DFT results

Task: estimate the r2SCAN meta-GGA result for orthorhombic LuZrW$_{3}$C$_{5}$ (Pmn2$_{1}$).
Answer: ΔH$_{f}$ -0.36 eV atom⁻¹

Task: estimate the r2SCAN meta-GGA result for SrB2O3F2 (P321).
Answer: ΔH$_{f}$ -3.16 eV atom⁻¹

Task: estimate the r2SCAN+rVV10 result for Tl2ReTc3O16 (I-4).
Answer: ΔH$_{f}$ -1.39 eV atom⁻¹

Task: estimate the r2SCAN meta-GGA result for orthorhombic Ti$_{4}$W$_{6}$O$_{25}$ (Cmcm).
Answer: ΔH$_{f}$ -2.59 eV atom⁻¹